Calculated properties

Formula & Symmetry & Theory & Result \\
\hline
monoclinic Sr$_{3}$CaRh & C2/m, #12 & r2SCAN meta-GGA & average Bader charge of Sr 0.84 e; average Bader charge of Ca 0.45 e; average Bader charge of Rh -2.98 e \\
monoclinic Cu$_{2}$MgSiSe$_{3}$S & Cm, #8 & r2SCAN meta-GGA & average Bader charge of Cu 0.44 e; average Bader charge of Mg 1.66 e; average Bader charge of Si 2.26 e; average Bader charge of Se -1.16 e; average Bader charge of S -1.32 e \\
Zr2Ir5Ga & Pbam & r2SCAN meta-GGA & average Bader charge of Zr 1.84 e; average Bader charge of Ir -0.84 e; average Bader charge of Ga 0.49 e \\
orthorhombic Sr$_{2}$MoO$_{4}$ & Immm, #71 & r2SCAN+U & average Bader charge of Sr 1.59 e; average Bader charge of Mo 2.29 e; average Bader charge of O -1.37 e \\
tetragonal LaSn$_{2}$Sb & P4/mmm, #123 & r2SCAN+rVV10 & average Bader charge of La 1.40 e; average Bader charge of Sn -0.31 e; average Bader charge of Sb -0.77 e \\
SrFe2As2 & I4/mmm & r2SCAN meta-GGA & average Bader charge of Sr 1.45 e; average Bader charge of Fe 0.50 e; average Bader charge of As -1.22 e \\
monoclinic HfZrTiPd$_{4}$As$_{4}$ & Pm, #6 & r2SCAN meta-GGA & average Bader charge of Hf 1.80 e; average Bader charge of Zr 1.68 e; average Bader charge of Ti 1.45 e; average Bader charge of Pd -0.45 e; average Bader charge of As -0.78 e \\
tetragonal Co$_{5}$Si$_{2}$B & I4/mcm, #140 & r2SCAN meta-GGA & average Bader charge of Co -0.09 e; average Bader charge of Si 0.36 e; average Bader charge of B -0.29 e \\
tetragonal FeCoRh$_{6}$ & P4/mmm, #123 & r2SCAN meta-GGA & average Bader charge of Fe 0.79 e; average Bader charge of Co 0.52 e; average Bader charge of Rh -0.22 e \\
orthorhombic Rb$_{3}$Pt$_{2}$O$_{4}$ & Cmcm, #63 & r2SCAN meta-GGA & average Bader charge of Rb 0.84 e; average Bader charge of Pt 0.82 e; average Bader charge of O -1.04 e \\
monoclinic Sc$_{4}$GePTe$_{2}$ & P2/m, #10 & r2SCAN meta-GGA & average Bader charge of Sc 1.62 e; average Bader charge of Ge -1.95 e; average Bader charge of P -1.92 e; average Bader charge of Te -1.31 e \\
NaPb2PuCl8 & P2/m & r2SCAN+U & average Bader charge of Na 0.90 e; average Bader charge of Pb 1.36 e; average Bader charge of Pu 2.08 e; average Bader charge of Cl -0.71 e \\
trigonal V$_{6}$C$_{5}$ & P3$_{1}$12, #151 & r2SCAN meta-GGA & average Bader charge of V 1.43 e; average Bader charge of C -1.72 e \\
Pd2SbTe3 & P-3m1 & r2SCAN meta-GGA & average Bader charge of Pd -0.25 e; average Bader charge of Sb 0.38 e; average Bader charge of Te 0.04 e \\
orthorhombic LaNiCu$_{2}$ & Cmcm, #63 & r2SCAN meta-GGA & average Bader charge of La 1.36 e; average Bader charge of Ni -0.51 e; average Bader charge of Cu -0.43 e \\
trigonal NaTlCdCl$_{6}$ & P-31c, #163 & r2SCAN+rVV10 & average Bader charge of Na 0.89 e; average Bader charge of Tl 1.41 e; average Bader charge of Cd 1.23 e; average Bader charge of Cl -0.59 e \\
Ba2H3At & P-3m1 & r2SCAN meta-GGA & average Bader charge of Ba 1.44 e; average Bader charge of H -0.71 e; average Bader charge of At -0.74 e \\
tetragonal RhAuZn$_{2}$ & P4/mmm, #123 & r2SCAN meta-GGA & average Bader charge of Rh -0.50 e; average Bader charge of Au -0.59 e; average Bader charge of Zn 0.54 e \\
Co8N & Fm-3m & r2SCAN meta-GGA & average Bader charge of Co 0.16 e; average Bader charge of N -1.31 e \\
monoclinic Ca$_{2}$MgCl$_{6}$ & C2/m, #12 & r2SCAN+rVV10 & average Bader charge of Ca 1.59 e; average Bader charge of Mg 1.74 e; average Bader charge of Cl -0.82 e \\
LaIrGa & Pnma & r2SCAN meta-GGA & average Bader charge of La 1.43 e; average Bader charge of Ir -1.58 e; average Bader charge of Ga 0.16 e \\
orthoferrite YFeO$_{3}$ & - & r2SCAN+U & average Bader charge of Y 2.24 e; average Bader charge of Fe 1.89 e; average Bader charge of O -1.38 e \\
triclinic Rb$_{4}$Ga$_{2}$S$_{5}$ & P-1, #2 & r2SCAN+rVV10 & average Bader charge of Rb 0.81 e; average Bader charge of Ga 1.28 e; average Bader charge of S -1.16 e \\
triclinic C$_{16}$H$_{14}$ClNO$_{3}$S & P1, #1 & r2SCAN+rVV10 & average Bader charge of C 0.25 e; average Bader charge of H 0.06 e; average Bader charge of O -1.16 e; average Bader charge of N -1.27 e; average Bader charge of S 0.21 e; average Bader charge of Cl -0.27 e \\
rhombohedral ZrTi$_{6}$Ge$_{4}$ & R-3m, #166 & r2SCAN meta-GGA & average Bader charge of Zr 1.48 e; average Bader charge of Ti 0.90 e; average Bader charge of Ge -1.73 e \\
Cu₅PtCl₁₂ & C2/m & r2SCAN+U+rVV10 & average Bader charge of Cu 0.88 e; average Bader charge of Pt 1.06 e; average Bader charge of Cl -0.45 e \\
triclinic C$_{12}$H$_{18}$Cl$_{4}$N$_{4}$Zn & P-1, #2 & r2SCAN+rVV10 & average Bader charge of N -1.33 e; average Bader charge of H 0.21 e; average Bader charge of Zn 1.15 e; average Bader charge of C 0.26 e; average Bader charge of Cl -0.70 e \\
W3MoTe4Se4 & P3m1 & r2SCAN+rVV10 & average Bader charge of W 1.03 e; average Bader charge of Mo 0.63 e; average Bader charge of Te -0.32 e; average Bader charge of Se -0.61 e \\
scheelite-type LuPO$_{4}$ & - & r2SCAN meta-GGA & average Bader charge of Lu 2.33 e; average Bader charge of P 3.88 e; average Bader charge of O -1.55 e \\
hexagonal ZrZnGa & P6$_{3}$/mmc, #194 & r2SCAN meta-GGA & average Bader charge of Zr 1.34 e; average Bader charge of Zn -0.52 e; average Bader charge of Ga -0.81 e \\
RbKMn2Br6 & C2/c & r2SCAN+U+rVV10 & average Bader charge of Rb 0.86 e; average Bader charge of K 0.84 e; average Bader charge of Mn 1.32 e; average Bader charge of Br -0.72 e \\
La2GdMg3Ir2Pd & Amm2 & r2SCAN meta-GGA & average Bader charge of La 1.30 e; average Bader charge of Gd 1.43 e; average Bader charge of Mg 1.37 e; average Bader charge of Ir -2.55 e; average Bader charge of Pd -3.05 e \\